First-principles data

When Fe₂O(CO₃)₂ in C2/c is calculated with r2SCAN+U+rVV10, the electron band mass is 19.00 m_e.